Calculated properties

FeGa2 (Fddd) by DFT-r2SCAN -> E_form 0.09 eV/atom
MgCd3SeS3 (Amm2) by DFT (LDA) -> E_form -0.85 eV/atom
ZrNi2Cu3 (P6/mmm) by r2SCAN+rVV10 -> E_form -0.18 eV/atom
O4Pb3Sn (I4mm) by MACE-MPA-0 (machine-learned potential) -> E_form -1.31 eV/atom
SrZn2AlSi (Imm2) by r2SCAN+rVV10 -> E_form -0.37 eV/atom
Re4ScTi (F-43m) by r2SCAN+rVV10 -> E_form -0.25 eV/atom
Co2CrS4 (P-42m) by DFT-HSE06 (remark: doubtful: it includes the strain energy of another functional's geometry) -> E_form -0.47 eV/atom
YAlO3 (R-3) by TM -> E_form -3.29 eV/atom; vs experiment: YAlO3 (perovskite, Pnma): formation enthalpy = -1813.4 kJ/mol (298 K)
Ag2Ca4IrRh3 (Cm) by r2SCAN+SOC -> E_form -0.32 eV/atom
Mg2Nb2S7 (C2/m) by DFT-r2SCAN -> E_form -1.12 eV/atom
CoLaMnP2 (I-4m2) by DFT-HSE06 -> E_form -0.62 eV/atom
Al6MoWCo4 (I4/mmm) by DFT-PBEsol -> E_form -0.39 eV/atom
Cu2GeTi (P4/mmm) by OFR2 -> E_form -0.24 eV/atom
In4OSTe4 (Imm2) by DFT-HSE06 -> E_form -0.52 eV/atom
Cd6S5Se (P-3m1) by DFT-HSE06 -> E_form -0.64 eV/atom
AgAl3P2Se2 (P-4m2) by DFT-r2SCAN -> E_form -0.73 eV/atom
ordered HgSe0.5Te0.5 (I-42d) by PET-OMat-S (machine-learned potential) -> E_form -0.17 eV/atom
ordered K0.25Rb0.75F2 (Immm) by PET-MAD-S 1.6 (machine-learned potential) -> E_form -1.85 eV/atom
BeHg2Zn2S5 (R3m) by PET-MAD-S 1.6 (machine-learned potential) -> E_form -0.67 eV/atom
Ba2FeLi (R3m) by DFT-HSE06 (remark: not the ground state) -> E_form 0.33 eV/atom
lithium niobate-type GeO3Zn by r2SCAN+D3(BJ)-ATM -> E_form -1.72 eV/atom
F2HK3 (P-3m1) by RPA@r2SCAN -> E_form -2.04 eV/atom
AgInNi2Sb (P3m1) by DFT-PBEsol -> E_form -0.14 eV/atom
Hg3Cd5S5Se3 (P3m1) by DFT-r2SCAN -> E_form -0.59 eV/atom
Cd4Hg2S3Se2Te (Cm) by DFT-r2SCAN -> E_form -0.55 eV/atom
Mg3OsSc2 (P4/mmm) by r2SCAN-L -> E_form -0.27 eV/atom
SnSiO4 (Pnc2) by r2SCAN+D3(BJ)-ATM -> E_form -2.28 eV/atom
Au6Ga3Nb2Ta (Cmmm) by r2SCAN+SOC -> E_form -0.11 eV/atom
AlCaOY2 (P4/mmm) by DFT (LDA) -> E_form -1.57 eV/atom
Ba3Pb2SnS6 (C2) by DFT-HSE06 (remark: doubtful: it includes the strain energy of another functional's geometry) -> E_form -1.40 eV/atom
Ca3CdO4 (Pm-3m) by r2SCAN+D3(BJ) -> E_form -2.80 eV/atom
In4O5Te (C2/m) by DFT-HSE06 -> E_form -0.99 eV/atom